Computed values

## Na2EuZnSb2 in Pmc21
r2SCAN+rVV10 results
net spin moment: 1.17 μ_B/atom